Computed values

According to r2SCAN meta-GGA, a LiMgNb6O11Sc(001) slab (space group P21/m) (remark: may be polar) has a surface energy σ of 1.71 J/m^2.

According to r2SCAN meta-GGA, N3Y2Zr2 (space group R-3m) has a bulk modulus B of 144 GPa.

According to r2SCAN meta-GGA, Te4Zr3 (space group P63/m) has a volume of 30.6 Å3/atom.

According to r2SCAN meta-GGA, a neutral S vacancy in NaCa3SiS3 (space group P-42m) (S-rich) has an E_form of 5.07 eV.